When Y4Co19Ir (space group Immm) is calculated with r²SCAN, the r2SCAN saturation magnetization μ_0M_s is 1.08 T, the magnetocrystalline anisotropy field from self-consistent r2SCAN calculations is 5.7 T, the upper bound on the magnetic energy product calculated self-consistently with r²SCAN is 233 kJ/m³ and the hardness parameter κ from self-consistent r2SCAN calculations is 1.62.
When Ta2Mn3Al (space group R-3m) is calculated with r²SCAN, the r2SCAN saturation magnetization μ_0M_s is 0.00 T.